Simulation summary

clean hexagonal La₂O₃(0001), C atom (bonded to O and Mo, and to O of the surface) of intact adsorbed Mo(CO)6, coverage 0.83 per nm² by HSE06 ΔSCF on r2SCAN+rVV10 geometries (remark: not checked against measurements; a bond of the surface opens; a little less sure, as it converged slowly) -> core-level C 1s binding-energy shift (relative to C bonded to O and Mo in gaseous hexacarbonylmolybdenum) -2.19 eV
amorphous SiO₂ surface with F at an areal density of 4.1 atoms/nm², C atom (bonded to 2 H and 2 C; C-C 1.52 Å) of intact adsorbed BuPO3H2, coverage 0.69 per nm² by PBEsol ΔSCF on r2SCAN+rVV10 geometries (remark: not checked against measurements; one small patch, and a learned potential made the glass; the surface is metastable, as it has a lower form) -> core-level C 1s binding-energy shift (relative to C bonded to 2 H and 2 C in gaseous BuPO3H2, 1.52 and 1.52 Å from its heavy neighbours) 0.26 eV
As substituting for Si at the coincidence interface of Pnma NiSi(010) with two sheets of graphene, one solute atom per 1.13 nm², matched at 4:21 surface cells, rotated by 12.6°, graphene strained by 2.4% and 1% by RPBE+D4 (remark: the same calculation in r2SCAN missed its lab check; an idealized interface, with no sites tried inside the graphene) -> Rice-Wang change in the work of separation per solute atom (negative if embrittling) (solute on the NiSi fracture surface) 0.08 eV
gas-phase reaction between MoO₂Cl₂ and HBr yielding the addition product MoO(OH)BrCl₂ by ωB97M-V//ωB97X-D3(BJ) (remark: not checked against measurements) -> reaction enthalpy at 298 K 6.3 kJ/mol, Gibbs energy of reaction at 100 °C and 1 bar 56.4 kJ/mol, Gibbs energy of reaction at 200 °C and 1 bar 70.1 kJ/mol, Gibbs energy of reaction at 300 °C and 1 bar 83.7 kJ/mol, Gibbs energy of reaction at 400 °C and 1 bar 97.2 kJ/mol
amorphous SiO₂ (OH/Si = 1/6, modeled as Si₃₆O₇₅H₆), reaction Si-OH + H2S → Si-SH + H2O of one molecule with one Si-OH bond, at one 1.62 Å bond picked as typical, with the attacked Si bonded to 4 O, and the leaving O to 1 H and 1 Si at an angle of 114° to the bond by r2SCAN+rVV10 (remark: this method missed its lab check on reaction energies; the glass is a bond-switching model) -> reaction energy (from the free gas and the empty glass, with the by-product removed to the gas, negative if favourable) 0.69 eV
a single Ti adatom at a close-packed step of Rh(100) by transition-state theory on PBEsol (remark: the same calculation in r2SCAN+rVV10 missed its lab check on barriers; the prefactor is assumed, and may be tenfold off) -> rate per path of descending the step by exchange (25 °C) 0.019 s⁻¹, rate per path of descending the step by exchange (100 °C) 13 s⁻¹, rate per path of descending the step by exchange (250 °C) 23000 s⁻¹, rate per path of descending the step by exchange (400 °C) 1.4e+06 s⁻¹
C (space group Fd-3m), In on C's site, charge 0, spin 1/2, about C3v symmetry, nucleus: In with 12 C at 1.89 to 2.61 Å, part of the defect, 1.95 Å from the atom with the most spin by HSE06 hybrid DFT (remark: the isotropic part lacks core polarization) -> principal ¹¹⁵In hyperfine value (smallest in size) -61.8 MHz, principal ¹¹⁵In hyperfine value (middle in size) -515 MHz, principal ¹¹⁵In hyperfine value (largest in size) -515 MHz
clean (1̄11) facet of m-ZrO₂, band of the skeletal bend at N bonded to two C and two Zr (mixed with the rock of CH3 bonded to N; the higher in wavenumber of 2 such; one mode per cell) at the reacting site after the step SiMe3(NMe2) → SiMe3* + NMe2*, 1.3 nm² cell by r2SCAN+rVV10 (remark: such values missed their lab check in r2SCAN+rVV10; the product may have lower forms) -> harmonic wavenumber 539 cm-1, harmonic wavenumber with D in place of H 458 cm-1
bare AlN(101̄0) surface, ordered monolayer of the phosphonic acid C11H23O3P (R-PO(OH)2 → RPO3H* + H*, R = undec-10-enyl, H* on a surface anion), 4.32 molecules per nm², 2 per cell by rev-vdW-DF2 (remark: not checked against measurements; protons moved, so the layer isn't quite the equation's product; the molecules pull a cation off the surface, and may etch it) -> reaction energy per molecule (from the uncoated surface and the gas, negative if favourable) -6.37 eV, reaction energy per area (from the uncoated surface and the gas, negative if favourable) -27.5 eV/nm²
NH₂/H-terminated GaN(101̄0) (one NH₂ per surface Ga, one H per surface N), reaction N-GaCl2* + NH3 → N-GaCl(NH2)* + HCl (co-reactant's ligand exchange; following N-H* + GaCl3 → N-GaCl2* + HCl; the grafted Ga is bonded to one N and one NH2 of the surface), 0.99 nm² cell by transition-state theory on HSE06-D3(BJ)//r2SCAN+rVV10 (remark: r2SCAN+rVV10 missed its lab check on barriers; a higher saddle may lie on the way; the products lie above the transition state) -> log10 of the rate constant of crossing the barrier in s⁻¹ (from the adsorbed state, 300 °C) 4.0, log10 of the rate constant of crossing the barrier in s⁻¹ (from the adsorbed state, 400 °C) 5.1
amorphous oxide with a metal composition of In:Ga:Zn = 2:3:1, Ga atom (bonded to 5 O; 3.93 Å from the defect) at an O vacancy (charge 0; the missing O was bonded to 1 In, 2 Ga and 1 Zn; nearest metals In at 1.6 Å, Ga at 1.7 Å, Ga at 2.3 Å, Zn at 2.8 Å and Ga at 3.4 Å) by r2SCAN meta-GGA (remark: not checked against measurements; a learned potential made the glass; with the core hole its sign may differ) -> initial-state Ga 1s binding-energy shift (relative to its element's mean in the defect-free film) -0.45 eV, initial-state Ga 1s binding-energy shift (relative to the same atom without the defect) 0.07 eV
hexagonal cobalt (space group No. 194), isolated 1.19 nm thick (0001) slab, 6 atomic layers, with 9.6 Cl atoms/nm² adsorbed in an ordered layer on the top face, 300 K, current along [11-20], by projection on atomic spheres by DFT (PBEsol) (remark: the adsorbed atoms are so close that they probably repel and overlap) -> share of the ballistic conductance (layer 6 from the top) 18.7 %
pristine Ru(0001), band of the skeletal bend at Co bonded to six C and three Ru (mixed with the skeletal bend at Ru bonded to C, O and 9 Ru; one mode per cell) at the reacting site after the step CoCp(CO)2 → Co(C5H5)(CO)* + CO*, 1.0 nm² cell by rev-vdW-DF2 (remark: not checked against measurements; the product may have lower forms) -> infrared intensity (per cell, field normal to the surface) 5.5 km/mol
YF3(010), ligand transfer F* + TiCl4 → Cl* + TiFCl3, which hands Cl to a top Y atom (originally bonded to 8 F), 1.66 nm² cell by r2SCAN+rVV10 (remark: this method missed its lab check on barriers; a higher saddle may lie on the way; a lower path may exist; the saddle may be that of another motion) -> activation barrier (from the adsorbed state) 0.64 eV, transition-state energy (relative to the separated reactants) -0.43 eV, reverse barrier (from the adsorbed products) 0.77 eV
(EtCp)2Ru adsorbed on clean Cu(100), coverage 0.99 per nm², intact by r2SCAN+rVV10 (remark: this method missed its lab check; partly dissociated, with a bond stretched by over 18%) -> adsorption energy (negative if bound) -1.41 eV
amorphous oxide with a metal composition of In:Ga:Zn = 1:4:1, O atom (bonded to 2 Ga and 1 Zn; 4.00 Å from the defect) at an O vacancy (charge 0; the missing O was bonded to 1 In, 1 Ga and 1 Zn; nearest metals Ga at 1.5 Å, In at 1.6 Å, Zn at 2.2 Å, Ga at 3.3 Å and Ga at 3.6 Å) by HSE06 on r2SCAN geometries (remark: such values missed their lab check; a learned potential made the glass) -> quadrupole coupling C_Q of ¹⁷O 4.52 MHz
N on O's site in amorphous In-Ga oxide (In:Ga = 1:5), at an O site originally bonded to Ga at 1.84 Å, Ga at 1.85 Å, Ga at 2.14 Å, Fermi level at the conduction band minimum, against ½N2 and ½O2 by DD-PBE0 (remark: a learned potential made the glass; not checked against measurements, and a related check on crystals missed; one site in one model) -> formation energy (charge +1) 5.98 eV, formation energy (charge -1) 3.26 eV
monoclinic hafnium oxide, pair made of a calcium substitutional on hafnium and a carbon substitutional on oxygen, charge 0, spin 1, on the O site with 3 Hf at a mean 2.08 Å, about C1 symmetry, nucleus: Hf with 6 O at 2.10 to 2.17 Å and 1 C at 2.34 Å, 2.34 Å from the atom with the most spin by HSE06 hybrid DFT (remark: the isotropic part lacks core polarization) -> principal ¹⁷⁷Hf hyperfine value (smallest in size) 48.6 MHz, principal ¹⁷⁷Hf hyperfine value (middle in size) 50.1 MHz, principal ¹⁷⁷Hf hyperfine value (largest in size) 65.1 MHz
Ag_6/TiO₂(110) (rutile, clean surface), lowest form found, unreacted with the surface by r2SCAN+rVV10 (remark: this method missed its lab check; depends on the slab's thickness) -> binding energy per atom against isolated adatoms (positive if bound) 1.05 eV, energy to detach one atom as an isolated adatom 0.92 eV, energy per atom relative to the bulk metal 1.05 eV, binding energy per atom against free atoms (positive if bound) 2.12 eV, energy to split into adsorbed clusters of 4 and 2 atoms 1.15 eV, energy to split into adsorbed clusters of 3 and 3 atoms 0.84 eV
diamond cubic Si (space group Fd-3m), In on Si's site next to Pt on Si's site, charge 0, spin 1/2, about Cs symmetry, nucleus: Si with 4 Si at 2.36 Å, 7.85 Å from the atom with the most spin, mean of 2 alike by HSE06 hybrid DFT (remark: the isotropic part lacks core polarization) -> isotropic ²⁹Si hyperfine coupling a -10.9 MHz, axial ²⁹Si hyperfine coupling b (A∥ = a + 2b) -2.30 MHz
interstitial H near the interface of Al2O3 on Ge(001), 0.0 Å into the amorphous Al2O3 from interface 2, the lower (001) face of Ge against Al2O3, bonded to 1 O at charge +1, bonded to 1 Ge at charge -1 by HSE06 hybrid DFT (remark: one site in one model; one charge is only metastable; its depth differs with its charge; this method missed its lab check) -> transition level above valence band of Ge (+1/-1) 0.82 eV, transition level below conduction band of Ge (+1/-1) -0.15 eV, transition level above valence band of amorphous Al2O3 (+1/-1) 3.07 eV, transition level below conduction band of amorphous Al2O3 (+1/-1) 2.37 eV
nitrogen on the oxygen site near the interface of a-SiO₂ on a-InGaZnO₄, 1.3 Å into the amorphous InGaZnO4 from interface 1 by TASK (remark: one site in one model; shallow levels aren't counted; includes a wider rearrangement of the stack; a lower state of another sort isn't counted) -> stable charge with the Fermi level at the VBM of amorphous InGaZnO4 5 e, stable charge with the Fermi level at the CBM of amorphous InGaZnO4 -1 e
amorphous indium zinc oxide with an atomic In:Zn ratio of 2:1, O atom (bonded to 2 In and 1 Zn; 1.79 Å from the defect) at interstitial H (charge -1; as a hydroxyl; nearest metals Zn at 2.1 Å, Zn at 2.4 Å, In at 2.7 Å, In at 2.8 Å and In at 2.9 Å) by r2SCAN meta-GGA (remark: not checked against measurements; a learned potential made the glass; it may ionize in a larger cell; metals trap two of the electrons, and in HSE06 such forms are almost never as stable as charge +1; without the cell's charged background, about 0.2 eV higher per unit of positive charge; with the core hole its sign may differ) -> initial-state O 1s binding-energy shift (relative to its element's mean in the defect-free film) 0.29 eV, initial-state O 1s binding-energy shift (relative to the same atom without the defect) 0.13 eV
gas-phase dissociative electron attachment e⁻ + Mg(tBu)2 → Mg(tBu)⁻ + tBu by B2GP-PLYP-D3(BJ)//ωB97X-D3(BJ) (remark: not checked against measurements) -> thermochemical threshold energy at 0 K 0.99 eV